## Zr6Pt2Pb (I4/mcm)
GGA-PBEsol results
formation enthalpy: -0.5 eV/atom